Compound, Space group, Case, Theory, Result
trigonal Al1 Ge1 Te3, "P-31m, no. 162", -, HSE06, computed electronic band gap 1.66 eV
orthorhombic SrBr2 (strontium bromide), "Pnma, no. 62", (101) surface, r²SCAN, γ_surf 0.16 J/m²